First-principles data

## 2H-MoTe2 (P63/mmc) with Ru on 4.17% of the Mo sites (5.4×10²⁰ cm⁻³), bulk layered crystal, periodic array of neutral dopants, at the undoped r2SCAN+rVV10 lattice, site symmetry mm2, no spin-orbit coupling
TASK on r²SCAN+rVV10 geometries results
remark: not checked against measurements; another form is close in energy, and other methods may prefer it
shift on doping of the lowest level into which the valence band edge splits: -0.060 eV
spectral weight of the lowest level into which the valence band edge splits: 86 %
shift on doping of the second-lowest level into which the valence band edge splits: 0.260 eV
spectral weight of the second-lowest level into which the valence band edge splits: 8 %

## amorphous phase of In-Ga-Zn-O with 1:3:6 cation stoichiometry, Zn atom (bonded to 4 O; 2.89 Å from the defect) at interstitial H (charge +1; as a hydroxyl; nearest metals Zn at 2.3 Å, Zn at 2.4 Å, Zn at 2.8 Å, Zn at 2.9 Å and In at 2.9 Å)
r2SCAN meta-GGA results
remark: such values missed their lab check; a learned potential made the glass
quadrupole coupling C_Q of ⁶⁷Zn: -20.6 MHz
field-gradient asymmetry η: 0.50

## H–Si(100)(2×1) with one Si–H bond per dimer atom, F atom (in C5HCuF6O2; bonded to C; one of 6 alike) of the adsorbed product of the step Si-H* + Cu(hfac)2 → Si-Cu(hfac)* + Hhfac, coverage 0.85 per nm²
HSE06 ΔSCF on r²SCAN+rVV10 geometries results
remark: not checked against measurements; the product may have lower forms
core-level F 1s binding-energy shift (relative to F bonded to H in gaseous HF): -1.58 eV

## Zn interstitial in a-Ru₅₀Ta₅₀, relaxed from the largest voids, mean over sites
RPBE on r²SCAN geometries results
remark: not checked against measurements; a learned potential made the glass
solution energy (against bulk Zn): 0.37 eV

## CH₂CH adsorbed on the Si-terminated HfSi(210) surface (b < c < a)
RPBE//rev-vdW-DF2 results
remark: the same calculation in rev-vdW-DF2 missed its lab check
formation energy (against CH4(g) and H2(g)): 2.41 eV

## HfZrO4 in Pc, Ga on Hf's site next to a vacancy of O, on the O site with 2 Hf + 1 Zr neighbours at a mean 2.11 Å, net spin 1 μB at charge 0 and 0 μB at charge -1
r2SCAN meta-GGA results
remark: one charge is never the lowest (negative U); one vibration describes it poorly; the host also self-traps holes; such values missed their lab check
emission width at 0 K (hole capture at charge -1): 0.46 eV

## monoclinic HfO2 in P21/c, W on Hf's site next to Y on Hf's site, in its lowest form at each charge
HSE06 hybrid DFT results
remark: the supercell may bias an open shell's anisotropy; not checked against measurements
lowest principal value of the elastic dipole (positive if it expands the crystal) (charge -1, Fermi level at the valence band top): 2.5 eV
middle principal value of the elastic dipole (positive if it expands the crystal) (charge -1, Fermi level at the valence band top): 4.4 eV
highest principal value of the elastic dipole (positive if it expands the crystal) (charge -1, Fermi level at the valence band top): 9.4 eV

## bixbyite indium oxide, (Si_In + Ti_In) complex, charge +2, on the In site with 6 O at 2.13 to 2.23 Å
r2SCAN meta-GGA results
remark: such values missed their lab check
initial-state O 1s binding-energy shift from the perfect crystal (one atom 2.9 Å from the defect's centre): 0.58 eV
initial-state O 1s binding-energy shift from the perfect crystal (one atom 3.2 Å from the defect's centre): 0.92 eV
initial-state O 1s binding-energy shift from the perfect crystal (one atom 3.5 Å from the defect's centre): 0.85 eV
initial-state O 1s binding-energy shift from the perfect crystal (one atom 4.2 Å from the defect's centre): -0.08 eV

## 4H-silicon carbide, (Cl_C + Mg_Si) complex, in its lowest form at each charge
r2SCAN meta-GGA results
remark: not checked against measurements
relaxation volume (charge 0): 17.0 Å³
slope of the formation energy with tensile biaxial strain in the (001) plane (charge 0): -437 meV/%
slope of the formation energy with tensile strain under uniaxial stress along [100] (charge 0, minimum over orientations): -223 meV/%
slope of the formation energy with tensile strain under uniaxial stress along [100] (charge 0, maximum over orientations): -146 meV/%

## substrate-free Hf₀.₅Zr₀.₅O₂ film 6 cation layers thick, cut parallel to the (1̄11) plane of the monoclinic P21/c crystal, Hf and Zr in alternate planes, with 2 H2O taken up on each face, doped with 1 Sr for Hf and 1 O vacancy per 44 Å² cell, dopants in the middle layers
r²SCAN+rVV10 results
remark: not checked against measurements
mean effective coordination number of Sr: 6.2
mean bond length of Sr: 2.436 Å
mean Bader charge of Sr: 1.60 e
shortest distance from Sr to O vacancy: 1.66 Å
mean change in the bond vectors far from the dopants: 0.04 Å

## cubic yttrium oxide, point defect Hf_Y, on the Y site with 6 O neighbours at a mean 2.28 Å, net spin 1 μB at charge 0 and 0 μB at charge -1, in a metastable form at charge -1
HSE06 hybrid DFT results
mass-weighted displacement ΔQ between the charge states (0/-1): 2.17 amu^½ Å
largest displacement of an atom between the charge states (0/-1): 0.12 Å

## monoclinic ZrO2 in P21/c, vanadium (V, which isn't a vacancy) on Zr's site, charge +2, spin 1/2, about C1 symmetry, nucleus: Zr with 7 O at 2.03 to 2.23 Å, 2.22 Å from the atom with the most spin
PBEsol on HSE06 geometries results
remark: a lower, rearranged state exists
net spin on the atom (in its Voronoi cell): -0.009 electrons

## amorphous phase of In-Ga-Zn-O with 2:1:3 cation stoichiometry, In atom (neighbours O at 2.03, 2.05, 2.07 and 2.12 Å; nearest metal In at 3.11 Å; 2.44 Å from the defect) at an O vacancy (charge +2; the missing O was bonded to 2 In and 1 Zn; nearest metals Zn at 2.1 Å, In at 2.4 Å, In at 2.8 Å, Zn at 3.1 Å and Zn at 3.1 Å)
LAK ΔSCF on r²SCAN geometries results
remark: not checked against measurements; a learned potential made the glass; includes a lasting rearrangement of the glass; without the cell's charged background, about 0.2 eV higher per unit of positive charge
core-level In 3d binding-energy shift (relative to its element's mean in the defect-free film): 0.36 eV

## second transition state in the aqueous cleavage of the In-O bond of In(OH)2(H2O)-OGa(OH)2(H2O) (a cluster model of an oxide of In, Ga, Zn or Sn, such as IGZO or ITO) by H3PO4, 3 further explicit waters, etchant at 1 mol/L, a path on which the metal first binds the new group; at this point: In-O breaks
ωB97M-V/SMD//B3LYP-D4 results
In-O Wiberg bond order (bond to the leaving group): 0.11
intrinsic atomic orbital charge on the central In: 1.59 e
intrinsic atomic orbital charge on the leaving O: -0.86 e

## cluster of 4 Nb atoms on the clean W termination of WC(0001), lowest form found, unreacted with the surface
RPBE results
remark: the same calculation in r2SCAN+rVV10 missed its lab check
binding energy per atom against isolated adatoms (positive if bound): 0.45 eV
energy to detach one atom as an isolated adatom: 0.64 eV
energy per atom relative to the bulk metal: 0.59 eV
binding energy per atom against free atoms (positive if bound): 5.80 eV
energy to split into adsorbed clusters of 2 and 2 atoms: 0.73 eV

## reaction MoHCp(CO)3* → MoHCp(CO)2* + CO* on Mo(110) precovered with 1.7 (Cp) per nm², 1.75 nm² cell
rev-vdW-DF2 results
remark: an earlier saddle may be higher
Mo-C distance in the transition state (breaking bond): 3.25 Å
magnitude of the transition state's imaginary frequency (rigid slab): 40 cm-1
net Bader charge on the adsorbate in the transition state: -3.21 e
zero-point correction to the forward barrier: -0.01 eV

## hydrolytic cleavage of the Si-C bond in aqueous Si(OH)₃-CH₃ (a cluster representing a low-k OSG dielectric), 2 further explicit waters, in pure water, direct path with no adduct
ωB97M-V/SMD//B3LYP-D4 results
remark: this method missed its lab check
Gibbs energy of the reactant complex relative to the separated reactants (25 °C): 13.6 kJ/mol
Gibbs energy of the transition state relative to the separated reactants (Si-O forms, Si-C breaks and 3 H transfers, 25 °C): 216.3 kJ/mol
Gibbs energy of the product complex relative to the separated reactants (25 °C): -75.2 kJ/mol

## N-(trimethylsilyl)dimethylamine on clean Re(0001), coverage 0.95 per nm², intact
r²SCAN+rVV10 results
net Bader charge on the adsorbate: -0.01 e
work function change on adsorption: -1.52 eV

## hydrolytic cleavage of the silicon–germanium bond of the SiGe model compound SiH(GeH₃)₂-GeH₃ facilitated by aqueous H₃PO₄, 3 further explicit waters, etchant at 1 mol/L, direct path with no adduct
ωB97M-V/SMD//B3LYP-D4 results
remark: this method missed its lab check; ωB97M-V's barriers for Ge and SiGe are far above those from measured etch rates
Gibbs energy barrier at 25 °C (largest rise from the reactants or any minimum reached first): 132.7 kJ/mol
log10 of the Eyring rate per bond in s⁻¹ (25 °C, 1 mol/L of etchant): -10.4
log10 of the second-order Eyring rate constant per bond in L mol⁻¹ s⁻¹ (25 °C, dilute limit): -10.4

## TiO₂ with an amorphous structure, one N2 molecule, at one cell's bottleneck, in a ring of 7 Ti and 7 O atoms, centred 1.51 Å from the nearest atom of the undisturbed glass, closest contact N to Ti 2.21 Å, at the transition state
r²SCAN+rVV10 results
remark: a learned potential made the glass; bonds of the glass change; a lower path may be missing
Bader charge of the molecule: -0.15 e
bond length in the molecule: 1.116 Å
largest displacement of an atom of the glass: 1.01 Å
strain energy of the glass: 2.42 eV

## CH₃O on the (0001) surface of ruthenium precovered with 5.9 CO species per nm², 1.02 nm² cell
optB88-vdW//rev-vdW-DF2 results
remark: the same calculation in rev-vdW-DF2 missed its lab check on clean surfaces
formation energy (against CH4(g), H2O(g) and H2(g)): 0.16 eV
change in adsorption energy from the clean surface (positive if weaker): -0.11 eV

## bare Au(111), ordered monolayer of the carboxylic acid C12H22O2 (R-COOH → RCOO* + ½ H2, R = undec-10-enyl), 5.49 molecules per nm², 2 per cell
rev-vdW-DF2 results
remark: this kind of calculation missed its lab check; such changes were mostly too negative; without the herringbone reconstruction
change in work function on coating: -0.67 eV

## beta-gallium oxide in C2/m, point defect Ce_Ga, octahedral Ga site, charge +1, no free-carrier scattering, 1e20 defects/cm³, averaged over directions
PBEsol (partly with r²SCAN force constants) + T-matrix and Boltzmann transport results
remark: the same calculation in r2SCAN missed its lab check on dopants that give free carriers; the defect's scattering is probably a little low
lattice thermal conductivity at 300 K (with only the defect's force-constant change): 12.8 W/(m K)

## H_i near the Al₂SiO₅/GaN(0001) interface, 2.5 Å into the amorphous Al2SiO5 from interface 1, the Ga face, (0001), of GaN against Al2SiO5, bonded to 1 O at charge +1, bonded to 1 Al + 1 Si at charge -1
HSE06 hybrid DFT results
remark: one site in one model; one charge is only metastable; this method missed its lab check; includes rebonding
mass-weighted displacement ΔQ between the charge states (+1/0): 4.2 amu^½ Å

## alpha-tellurium dioxide, point defect Pt_Te
r2SCAN meta-GGA results
remark: this charge state isn't settled
Bader charge of the Pt atom (defect charge +3): 1.52 e
Bader charge of the Pt atom (defect charge +1): 1.52 e
Bader charge of the Pt atom (defect charge 0): 1.40 e
Bader charge of the Pt atom (defect charge -1): 1.20 e
Bader charge of the Pt atom (defect charge -2): 0.90 e
Bader charge of the Pt atom (defect charge -4): 0.54 e

## ZB indium phosphide, (Be_In + Si_In) complex, charge 0, Cs symmetry, atom: the defect's Si, with 4 P as neighbours
r2SCAN meta-GGA results
remark: further local modes may be missing; the cell may be too small
single-atom (Einstein) wavenumber (stiffest axis, with all other atoms held): 338 cm-1
single-atom (Einstein) wavenumber (middle axis, with all other atoms held): 334 cm-1
single-atom (Einstein) wavenumber (softest axis, with all other atoms held): 329 cm-1

## wurtzite aluminum nitride, (Ca_Al + V_N) complex, net spin 1 μB at charge -1 and 0 μB at charge -2
HSE06 hybrid DFT results
mass-weighted displacement ΔQ between the charge states (-1/-2): 1.37 amu^½ Å
largest displacement of an atom between the charge states (-1/-2): 0.12 Å

## interstitial H near the interfaces of HfO₂ on an interfacial SiO₂ layer on Si(001), 1.3 Å into the amorphous SiO2 from interface 1, the upper (001) face of Si against SiO2, bonded to 1 Si at charge +1, bonded to 1 Si at charge -1
HSE06 hybrid DFT results
remark: one site in one model; a metastable level; its rebonding leaves an atom further out short of a bond; this method missed its lab check
transition level above valence band of Si (0/-1): 0.09 eV
transition level below conduction band of Si (0/-1): 1.03 eV
transition level above valence band of amorphous SiO2 (0/-1): 3.96 eV
transition level below conduction band of amorphous SiO2 (0/-1): 3.52 eV
transition level above valence band of amorphous HfO2 (0/-1): 3.29 eV
transition level below conduction band of amorphous HfO2 (0/-1): 2.27 eV

## β-silicon nitride in P6₃/m, point defect Re_Si, charge 0, spin 1/2, about Cs symmetry, nucleus: Si with 4 N at 1.72 to 1.74 Å, 3.31 Å from the atom with the most spin, mean of 2 alike
HSE06 hybrid DFT results
remark: the isotropic part lacks core polarization
principal ²⁹Si hyperfine value (smallest in size): -27.8 MHz
principal ²⁹Si hyperfine value (middle in size): -28.0 MHz
principal ²⁹Si hyperfine value (largest in size): -33.6 MHz

## hydroxylated α-cristobalite SiO₂(101) (single silanols, 4.9 OH/nm²), band of the twist of CH2 bonded to two C (mixed with the rock of CH2 bonded to C and N; the lower in wavenumber of 2 such; one mode per cell) at the reacting site after the step O-H* + SiMe3(NC4H8) → O-SiMe2(NC4H8)* + CH4, 1.6 nm² cell
r²SCAN+rVV10 results
remark: such values missed their lab check in r2SCAN+rVV10; the product may have lower forms
harmonic wavenumber: 1215 cm-1

## zinc-blende gallium arsenide, (Zn_Ga + V_Ga) complex, net spin 2 μB at charge 0 and 1 μB at charge -1
HSE06 hybrid DFT results
remark: the same atoms are lower as another defect; it has rearranged away from the named sites; other motions may carry the capture; one vibration describes it poorly; such barriers missed their lab check, and real ones can be far lower
Marcus capture barrier (electron capture at charge 0): 0.05 eV

## Ruddlesden-Popper Sr₅Ti₄O₁₃ with Ti-site Sn substitution (x = 1/2 per formula unit), stress-free, space group P1, the ideal Ruddlesden-Popper cell's axes a ≤ b, single domain at 0 K and fixed strain
DFT (PBEsol) results
remark: the same calculation in r2SCAN+rVV10 missed its lab check; a very soft mode makes the permittivity uncertain along one axis; functionals disagree on whether it's polar; the cell is polar, so this may be a frozen ferroelectric's response
lowest principal static permittivity: 52.5
middle principal static permittivity: 334
highest principal static permittivity: 429